Computed values

r²SCAN+U run on Sr2Mn2O5 [No. 55] finished: net spin moment = 0.00 Bohr magnetons per atom